[HSE06 hybrid DFT] Cu2GeS2Se (Imm2), biaxially strained by -0.5% in the (001) plane: energy relative to the unstrained cell = 0.287 meV/atom, mean in-plane stress, positive in tension = -0.468 GPa
[r²SCAN+rVV10+SOC] Mg2Zn3S4Te (R3m), biaxially strained by -1.5% in the (0001) plane: energy relative to the unstrained cell = 3.936 meV/atom, mean in-plane stress, positive in tension = -1.929 GPa